Computed values

With PBEsol, we obtain for a Hf interstitial (Hfᵢ) in wurtzite aluminum nitride (space group P6₃mc) (lowest-energy structure on the migration pathway) (remark: a rival form or path lies close; not checked against measurements) a min eig(P_ij), elastic dipole tensor, q = +2, E_F − E_VBM = 0 (positive for expansion) of 21.0 eV, an intermediate principal value of the force dipole tensor (elastic dipole, positive for dilation of the crystal) in the +2 charge state, E_F at the valence band top of 21.5 eV and a largest principal elastic dipole component, q = +2, Fermi level referenced to and set at the VBM (positive sign for lattice dilation) of 40.9 eV.
Calculations on HfO₂ with the monoclinic P21/c structure, Al acceptors on 6.25% of the cation sublattice, O-site vacancies (1.56%) providing charge compensation (+2% biaxial strain relative to the polar phase's (001) plane, lowest-energy orientation for this phase, one Hf₃₀Al₂O₆₃ SQS cell) with r2SCAN+rVV10 yield an ECN(Al) of 5.1, an average length of bonds to Al of 1.919 Å, an ECN(Hf) of 6.5, an average length of bonds to Hf of 2.117 Å, an ECN(O) of 3.3 and an average length of bonds to O of 2.105 Å.